## cubic ordered Hf$_{0.5}$Zr$_{0.5}$Ni$_2$ (F$\bar{4}$3m, No. 216), point defect V$_{\mathrm{Zr}}^{0}$, periodic cell with 24 atoms
DFT (r2SCAN) results
mean outward NN displacement Δr around the defect: -0.074 Å
greatest distance moved by any host atom: 0.534 Å

## rhombohedral Ti$_2$InN(11$\bar{2}$0) slab (R3m, No. 160), 4.6 Å thick film
HISS results
theoretical bandgap energy: 0.00 eV
measured: bulk Ti2InN (Cr2AlC type, P63/mmc): band gap 0 eV (a metal, no gap)

## monoclinic SrCaAuP (Cm, No. 8)
DFT (PBEsol) results
remark: doubtful: it relaxed to a cell whose proportions differ from the given one's by over 8%
incompressibility: 33 GPa

## monoclinic BeZnSe$_2$ (Cm, No. 8), point defect Cu$_{\mathrm{i}}^{0}$, periodic cell with 32 atoms
DFT (r2SCAN) results
total magnetization of the cell: 1 Bohr magnetons
largest single-site spin moment (m$_{max}$): 0.141 Bohr magnetons

## In5Al2Sb7 (Imm2), neutral Sb vacancy (site 2 of 4), 28-atom cell
hybrid DFT (HSE06) results
theoretical HOMO-LUMO energy gap ΔE$_{HL}$: 0.000 eV

## TaNb7N8 (P-6m2)
PET-OMat-S (machine-learned potential) results
formation enthalpy: -1.08 eV atom⁻¹

## rhombohedral TaMoN (R3m, No. 160)
DFT (PBEsol) results
Θ$_D$ (elastic): 369.0 K

## orthorhombic TlIn$_3$Cu$_2$Cl$_4$Br$_4$ (Amm2, No. 38)
DFT (PBEsol) results
average DOS within approximately ±0.4 eV of the Fermi level: 0.455 states/eV per atom

## YSc2InN4 (C2/m), Zr substituting for Sc (site 2 of 3), 1 in 12
DFT (r2SCAN) results
unit-cell edge length a: 10.37 Å
lattice constant b: 4.660 Å
lattice parameter c: 9.328 Å
average bond length at the dopant site (6 nearest neighbors): 2.265 Å
volumetric strain based on volume per atom: 0.145 %

## Ruddlesden-Popper Sr$_3$Fe$_2$O$_6$(101) slab (I4/mmm, No. 139), 3.7 Å thick film
DFT (r2SCAN) results
remark: not the ground state
magnetization M: 0.91 μB/atom

## monoclinic Au$_4$In (C2/m, No. 12), point defect Kr$_{\mathrm{i}}^{0}$, periodic cell with 30 atoms
DFT (r2SCAN) results
greatest distance moved by any host atom: 1.796 Å

## tetragonal WIr$_5$Al$_4$(110) slab (P4/mmm, No. 123), 6.2 Å thick film
DFT (PBEsol) results
surface energy: 2.61 J m-2

## triclinic Zn$_3$AsPO$_8$ (P1, No. 1)
PBEsol+U results
electron effective mass: 0.38 m0

## cubic dicalcium stannide(110) slab (Fm$\bar{3}$m, No. 225), 10.6 Å thick film
DFT (r2SCAN) results
conduction band minimum below the vacuum level: 2.77 eV

## orthorhombic HfPtSi (Pnma, No. 62), point defect Fe$_{\mathrm{Pt}}$, 1 out of 8
r²SCAN+rVV10 results
remark: doubtful: it includes the strain energy of another functional's geometry
ΔE$_{sub}$: 1.52 eV

## orthorhombic MgHf$_2$In$_3$(100) slab (Cmmm, No. 65), 8.3 Å thick film
DFT (r2SCAN) results
surface energy: 1.49 J m-2

## rhombohedral Ba$_6$RhPd$_2$Au (R3, No. 146), point defect N$_{\mathrm{i}}^{0}$, periodic cell with 30 atoms
DFT (r2SCAN) results
average DOS within approximately ±0.4 eV of the Fermi level: 0.550 states/eV per atom

## Au4Ag3Al (P4/mmm), neutral Ag vacancy (site 1 of 2), 32-atom cell, from the pure elements
MS1 results
remark: doubtful: it includes the strain energy of another functional's geometry
E$_{form}$: 1.02 eV

## tetragonal Ti$_2$Ta$_2$Co (I4/mmm, No. 139), point defect Ti$_{\mathrm{Co}}^{0}$, periodic cell with 25 atoms
PBEsol+DMFT results
maximum long-time d-shell magnetic moment in the paramagnetic phase: 0.275 Bohr magnetons
instantaneous d-shell moment (maximum over sites): 1.677 Bohr magnetons

## Ti3GeO8 (P-4m2), neutral O vacancy (site 2 of 4), 48-atom cell, from the pure elements
hybrid DFT (HSE06) results
remark: doubtful: it includes the strain energy of another functional's geometry
E$_{form}$: 5.56 eV

## trigonal CdZn$_7$S$_7$Se (P3m1, No. 156), point defect P$_{\mathrm{Se}}$, 1 out of 4
DFT (r2SCAN) results
unit-cell edge length a: 3.848 Å
lattice parameter c: 25.55 Å
average bond length at the dopant site (4 nearest neighbors): 2.433 Å
volumetric strain based on volume per atom: -0.485 %

## cubic BaPdGa (P2$_1$3, No. 198)
DFT (PBEsol) results
volume: 26.4 Å³ per atom

## ZnCrAlS4 (Imma), Pb substituting for Al, 1 in 4
hybrid DFT (HSE06) results
ΔE$_{sub}$: 3.70 eV

## tetragonal MgZr$_2$Mo(110) slab (P4/mmm, No. 123), 7.2 Å thick film
DFT (PBEsol) results
average DOS within approximately ±0.2 eV of the Fermi level: 1.126 states/eV per atom